According to HISS, Sn on Zn's site with added H near the interface of amorphous Al2O3 on ZnO(11-20) (at a depth of 2.3 Å in the ZnO from interface 1) (remark: one site in one model; not checked against measurements) has a reaction energy ΔE of passivation by atom exchange with H2 molecules, for a Fermi level in the middle of the ZnO band gap (ΔE < 0 if exothermic) of -0.73 eV.